Simulation summary

LiPr₄IrO₈ (Cmmm, No. 65)
functional: Meep, on r2SCAN with the gap of HSE06
wire-grid polarizer extinction ratio at 365 nm: 1.6 dB
WGP transmission T (λ = 365 nm): 92 %